Computed values

r2SCAN meta-GGA predicts that Zn2Si2SbAs3 (C2) has a shear modulus μ of 44 GPa and a tensile modulus of 110 GPa.
DFT-LDA gives hexagonal SrAlSn (P63mc, #186) a shear modulus μ of 31 GPa and a tensile modulus of 75 GPa.
r2SCAN meta-GGA predicts that monoclinic KCaWReO8 (P2/c, #13) has a shear modulus μ of 23 GPa and a tensile modulus of 60 GPa.
r2SCAN meta-GGA gives Co8Ni (I4/mmm) a shear modulus μ of 103 GPa and a tensile modulus of 265 GPa.
r2SCAN meta-GGA predicts that Zr2BN (Cmcm) has a shear modulus μ of 130 GPa and a tensile modulus of 322 GPa.
r2SCAN meta-GGA predicts that tetragonal Ti3Ge (I-4, #82) has a shear modulus μ of 64 GPa and a tensile modulus of 165 GPa.
r2SCAN+rVV10 predicts that Zn3In2F8 (C2/m) has a shear modulus μ of 8 GPa and a tensile modulus of 21 GPa.
r2SCAN+U gives monoclinic K5Cu3O4 (P21, #4) a shear modulus μ of 11 GPa and a tensile modulus of 30 GPa.
r2SCAN meta-GGA predicts that monoclinic Zn3HfTaN5 (P21, #4) has a shear modulus μ of 57 GPa and a tensile modulus of 153 GPa.
r2SCAN meta-GGA gives β-AgI (P63mc) a shear modulus μ of 5 GPa and a tensile modulus of 14 GPa. Measurements on it find a shear modulus of 4.4 GPa (β) and a Young's modulus of 12 GPa (β).
r2SCAN+rVV10 gives orthorhombic Ca4(O2)F6 (Cmmm, #65) a shear modulus μ of 44 GPa and a tensile modulus of 114 GPa.
r2SCAN meta-GGA gives tetragonal CoMn5N4 (P4/mmm, #123) a shear modulus μ of 96 GPa and a tensile modulus of 234 GPa.
r2SCAN meta-GGA predicts that Pd5Ga4O16 (C2/m) has a shear modulus μ of 34 GPa and a tensile modulus of 87 GPa.
r2SCAN+U gives cubic CdMnIn4O8 (F-43m, #216) a shear modulus μ of 51 GPa and a tensile modulus of 137 GPa.
r2SCAN meta-GGA predicts that orthorhombic silicon carbide (SiC) (Pbca, #61) has a shear modulus μ of 163 GPa and a tensile modulus of 389 GPa. Experimentally, SiC (phase not stated) has a shear modulus of 179 GPa (ceramic, 293 K, sintered). Experimentally, SiC (α (6H), P63mc) has a Young's modulus of 450 GPa.
r2SCAN+U gives hexagonal NaCu3Hf2O6 (P63/mcm, #193) a shear modulus μ of 37 GPa and a tensile modulus of 99 GPa.